[DFT (r2SCAN)] Rb2TeSe2 [Cmc21]: unit-cell edge length a = 8.009 Å, b lattice parameter = 11.09 Å, c-axis length = 8.090 Å, ρ_calc = 4.221 g/cc, average nearest-neighbor distance ⟨dNN⟩ = 2.958 Å, mean Te–neighbor distance (2 nearest neighbors) = 2.579 Å
[r²SCAN+rVV10+SOC] L12 Ag3In: near-Fermi-level density of states (DOS, window half-width ≈ 0.4 eV) = 0.310 states/eV per atom
[hybrid DFT (HSE06)] Al4TiGeO10 [Amm2], neutral O vacancy (V_O) (next to 3 Al and 1 Ti), 48-site supercell: computed largest Eg near the Fermi energy = 3.178 eV, computed E_LUMO − E_HOMO = 1.828 eV
[DFT (r2SCAN)] Zr2TiSnO8 [C222]: atomic volume = 13.5 Å3/atom
[DFT (r2SCAN)] GaBP2 [Pmc21], As substituting for P (site 2 of 2), 1 in 16: unit-cell edge length a = 3.480 Å, b lattice parameter = 6.193 Å, c-axis length = 5.841 Å, average distance from the dopant site to its 2 nearest neighbors = 2.090 Å, per-atom volume change ΔV/V0 = 0.823 %
[DFT (PBEsol)] Ba2PoMnO6 [Fm-3m] (remark: not the ground state): largest local magnetic moment (spin contribution) = 2.567 Bohr magnetons
[DFT (LDA)] (11-20) CsBr3 surface [R-3m], 12.8 Å thin film (remark: doubtful: it includes the strain energy of another functional's geometry): surface energy σ = 0.15 J/m2
[optPBE-vdW] Ti3Sn [I4/mmm] (remark: doubtful: it includes the strain energy of another functional's geometry): E_f = -0.26 eV per atom
[DFT (PBEsol)] Ta2N [P-31m], (10-11) surface, 13.4 Å film: near-Fermi-level density of states (DOS, window half-width ≈ 0.2 eV) = 0.536 states/eV per atom
[optB88-vdW] (10-10) Rb2AuCl surface [R-3m], 6.8 Å thin film: ionisation energy = 4.45 eV
[r²SCAN+D3(BJ)-ATM+SOC] Y5Bi4Se [I4/m], (100) surface, 4.8 Å film: near-Fermi-level density of states (DOS, window half-width ≈ 0.2 eV) = 0.552 states/eV per atom
[DFT (PBEsol)] VPdTe4 [Cm], nanosheet, 2-layer (remark: doubtful): WF = 4.58 eV